Computed values

SevenNet-l3i5 (machine-learned potential) predicts that Ga2MgSr (space group R3m) has a bulk modulus of 26 GPa.
HSEsol predicts that Zr4NiSn (space group I422) (on the lattice of Zr4NiGe) has a theoretical band gap of 0.00 eV.
r2SCAN meta-GGA predicts that LaAuZnGa2 (space group I-4m2) has a density of 8.909 g/cm³, a mean distance to the nearest neighbour of 2.698 Å, a lattice constant a of 4.377 Å, a lattice constant c of 10.52 Å and a mean distance from the Au site to its 4 nearest neighbours of 2.591 Å.
r2SCAN meta-GGA predicts that ZrHfBa2O6 (space group P4/mmm) has a lowest optical phonon at the zone centre (negative if imaginary) of 85.62 cm⁻¹, a mean lattice thermal conductivity at 300 K of 6.827 W/(m K), a lattice thermal conductivity across the c axis at 300 K of 6.668 W/(m K), a lattice thermal conductivity along the c axis at 300 K of 7.145 W/(m K) and a mean lattice thermal conductivity at 300 K with a single isotope of each element of 6.867 W/(m K).
r2SCAN meta-GGA gives NbTaGa2O8 (space group P2) a density of 7.065 g/cm³, a mean distance to the nearest neighbour of 1.921 Å, a lattice constant a of 4.603 Å, a lattice constant b of 5.575 Å, a lattice constant c of 4.959 Å and a β of the conventional cell of 90.70 °.
DFT-LDA gives Zr6BSi2 (space group P-62m) (remark: doubtful: it includes the strain energy of another functional's geometry) a formation energy of -0.64 eV per atom.
DFT (PBEsol) predicts that CaY2InS (space group P4/mmm) (on the lattice of CaLa2InS) has a density of states within about 0.2 eV of the Fermi level of 0.537 states/eV per atom.
rSCAN predicts that RhHfP (space group F-43m) has a volume of 17.5 Å³ per atom.
DFT-LDA predicts that HfLu2C2 (space group Immm) has a density of states within about 0.4 eV of the Fermi level of 0.445 states/eV per atom.
DFT (PBEsol) predicts that ordered GaP0.8As0.2 (space group R3m) (remark: without LO-TO splitting) has a highest zone-center phonon frequency of 378 cm⁻¹.
r2SCAN meta-GGA predicts that NaRa2O6Br (space group Fm-3m) has a volume of 14.6 Å³ per atom.
GFN1-xTB (tight binding) predicts that HgCu2Br2ClI (space group P1) (remark: doubtful) has a hole mass (harmonic mean over directions) of 4.137 m_e.
HSE06 hybrid DFT predicts that ordered CdS0.5Se0.5 (space group P-4m2) has a theoretical band gap of 1.70 eV.
HSE06 hybrid DFT predicts that AlMoV4 (space group P4/mmm) (at 4 GPa) has a lowest optical phonon at the zone centre (negative if imaginary) of 89.54 cm⁻¹.
r2SCAN meta-GGA predicts that Pb4CdS3Se2 (space group I4mm) (+2.25% biaxial strain in the (110) plane, other dimensions held) has a lowest optical phonon at the zone centre (negative if imaginary) of -67.31 cm⁻¹.
HSE06 hybrid DFT gives B2NAs (space group R3m) (remark: doubtful) a theoretical band gap of 0.26 eV.
r2SCAN meta-GGA gives InB3As2SbP (space group Pm) a formation energy of 0.23 eV per atom.
DFT-LDA predicts that Ga6PtRhLa2 (space group Amm2) (remark: doubtful: it includes the strain energy of another functional's geometry) has a formation energy of -0.78 eV per atom.
r2SCAN meta-GGA gives Ru4Ca2Sr2SiGe3 (space group I4mm) (+0.8% biaxial strain in the (001) plane) a volume of 21.9 Å³ per atom.
PBEsol+SOC predicts that Pb2VI6 (space group C2/m) has a theoretical band gap of 0.69 eV.
DFT (PBEsol) predicts that VRbOBr3Cl (space group P1) (remark: doubtful) has a mean electron effective mass of 2.61 electron masses.
r2SCAN meta-GGA gives MgScCu2 (space group P63/mmc) a density of 4.929 g/cm³, a mean distance to the nearest neighbour of 2.584 Å, a lattice constant a of 4.406 Å, a lattice constant c of 7.870 Å and a mean distance from the Sc site to its 14 nearest neighbours of 2.977 Å.
SCAN gives In2NaI2Cl (space group C2/c) (remark: doubtful: it includes the strain energy of another functional's geometry) an energy of mixing from NaIn2I3 and NaIn2Cl3 in the Immm structure of -20.13 meV/atom.
HSE06 hybrid DFT gives SrSiAs2 (space group I-42d) a formation energy of -0.71 eV per atom.
B1WC predicts that WZn2MgN4 (space group I-42m) has a theoretical smallest direct gap of 3.523 eV.
HSE06 hybrid DFT gives K2CsAs (space group Fm-3m) a theoretical smallest direct gap of 1.455 eV.
rVV10 predicts that CdI2-type zirconium(IV) telluride (+3% uniaxial strain along [1-100]) (remark: without LO-TO splitting) has a highest zone-center phonon frequency of 199 cm⁻¹.
MS0 predicts that InCsCl3 (space group R-3) has a volume of 33.8 Å³ per atom.
SOGGA gives SnSc2Se2S2 (space group Cm) a volume of 23.8 Å³ per atom.
SG4 gives Mo2Nb2CN2 (space group Imm2) a volume of 11.3 Å³ per atom.
r2SCAN+D3(BJ)-ATM predicts that GaAgGeSe4 (space group I-4) (+1.2% uniaxial strain along [100]) has a volume of 25.1 Å³ per atom.
DFT (PBEsol) gives KGeP (space group R3m) an elastic constant C13 of 15.68 GPa, an elastic constant C33 of 72.07 GPa, an elastic constant C44 of 21.84 GPa, a Poisson's ratio (Hill average) of 0.221, a longitudinal speed of sound in a polycrystal of 4.853 km/s and a transverse speed of sound in a polycrystal of 2.903 km/s.